First-principles data

## Pb4CGe3 (P-4m2), +1.5% biaxial strain in the (001) plane
LDA results
electronic DOS in a window of about ±0.2 eV centered on the Fermi energy: 0.264 states/eV per atom